Calculated properties

Ti2N2O (space group Cmc21) (on the lattice of Ge2N2O) was studied in DFT-PBE (remark: doubtful), where its conduction-band effective mass equals 1.15 m0.

Within DFT (r2SCAN), Ti₂Si₃C₅ (space group No. 156) (on the lattice of Hf2Si3C5) (remark: doubtful) is found to have a conduction-band effective mass of 1.53 m0.